Al5TaTi4 (1 0 1) (space group #123), t_film = 8.3 Å
functional: r2SCAN meta-GGA
work function Φ: 3.73 eV

MoRuNi, (010) film, about 8 Å thick (on the ordered crystal's own axes)
functional: BEEF-vdW
near-Fermi-level density of states (DOS, window half-width ≈ 0.2 eV): 1.119 states/eV per atom

Pt7Sn (space group Fm-3m)
functional: rev-vdW-DF2
near-Fermi-level density of states (DOS, window half-width ≈ 0.4 eV): 0.986 states/eV per atom

SnGe2 (space group #8), arsenic incorporated on the germanium sublattice (As_Ge) (site 6 of 8), site fraction 1/24
functional: BLYP
near-Fermi-level density of states (DOS, window half-width ≈ 0.4 eV): 0.184 states/eV per atom

Au4Rb3Cs (11-20) (space group #166), t_film = 11.5 Å
functional: HISS
electron affinity: 2.41 eV

Ge3Si2C (space group #156), aluminum incorporated on the silicon sublattice (Al_Si) (site 1 of 2), site fraction 1/18
functional: GFN1-xTB (tight binding)
near-Fermi-level density of states (DOS, window half-width ≈ 0.4 eV): 0.144 states/eV per atom

InZnLa2 (1 1 0) (space group #123), t_film = 10.6 Å
functional: rev-vdW-DF2
remark: doubtful: the cells may differ in a second way, such as a distortion that only some of them made, so their differences needn't come from the stated change
work function Φ: 3.11 eV

MnFe3Co (space group Imm2), (010) surface, 5.2 Å film
functional: DFT (PBEsol)
surface formation energy: 3.48 J/m2

Ba3CaTe2Se2 (space group Cmmm)
functional: HSE06 hybrid DFT
harmonic mean of the directional hole effective masses: 0.401 m_e
mixing energy relative to Ba3CaSe4 and Ba3CaTe4 in the Cmmm structure: 51.31 meV/atom

CdCaCs2I6 (10-10) (space group #164), t_film = 14.3 Å
functional: r2SCAN+D4
surface formation energy: 0.11 J/m2

BiF3 (space group #63)
functional: HISS+SOC
calculated band-gap energy: 6.13 eV

Ni2Co2Ru3 (0001) (space group #166), t_film = 14.3 Å
functional: DFT (PBEsol)
near-Fermi-level density of states (DOS, window half-width ≈ 0.2 eV): 1.494 states/eV per atom
spin polarisation near the Fermi level: -8.92 %
largest atomic spin magnetic moment: 0.941 μB

Co2B2O5 (space group P-1), Fe substituting for Co (site 2 of 2), 1 in 8
functional: r2SCAN+rVV10
net magnetic moment of the simulation cell (spin only): 25 μB
largest atomic spin magnetic moment: 3.563 μB

MgSc3In2, (10-10) film, about 9 Å thick ({211} on the underlying cubic axes), with Ga for the outermost In
functional: DFT-LDA
near-Fermi-level density of states (DOS, window half-width ≈ 0.2 eV): 1.087 states/eV per atom

ZrPbO4 (space group I41md), (110) surface, 12.3 Å film
functional: HSE06 hybrid DFT
calculated direct band gap: 2.634 eV

WCaO4 (space group #13)
functional: DFT (PBEsol)
average distance d_avg from Ca to the 8 nearest atoms: 2.491 Å

AgAuPd (1 0 0) (space group #5), t_film = 6.9 Å
functional: r2SCAN meta-GGA
surface formation energy: 1.13 J/m2

PdRhV6 (space group #200), neutral missing rhodium atom (Va_Rh), 32-atom simulation cell
functional: r2SCAN+SOC
near-Fermi-level density of states (DOS, window half-width ≈ 0.4 eV): 1.130 states/eV per atom

Pt5Pu (space group #8), gold incorporated on the platinum sublattice (Au_Pt) (site 3 of 3), site fraction 1/30
functional: DFT (PBEsol)
ΔE_sub: 0.38 eV

NiScP (space group #62)
functional: WC
near-Fermi-level density of states (DOS, window half-width ≈ 0.4 eV): 0.283 states/eV per atom

hexagonal Laves phase Ir2Mg (10-10), t_film = 4.5 Å
functional: r2SCAN+SOC
near-Fermi-level density of states (DOS, window half-width ≈ 0.2 eV): 0.732 states/eV per atom

Nb4BaO6 (space group #123)
functional: BEEF-vdW
near-Fermi-level density of states (DOS, window half-width ≈ 0.4 eV): 0.271 states/eV per atom

NiVP (space group #189), neutral vanadium-on-phosphorus antisite defect (9-fold site), 27-atom host supercell, chemical potentials taken from the elemental phases
functional: SCAN+rVV10
remark: doubtful: it includes the strain energy of another functional's geometry
E_form: 3.16 eV

Mn (space group #194)
functional: r2SCAN meta-GGA
a: 2.458 Å
lattice constant c: 7.958 Å